Calculated properties

formula; method; remark; minimum energy thermochemically required for the reaction at 0 K [eV]
the gas-phase ion-pair formation e⁻ + W(CO)3(PH3) → W(CO)2(PH3)⁻ + CO⁺ + e⁻; CCSD(T)//ωB97X-D3(BJ); not checked against measurements; 14.66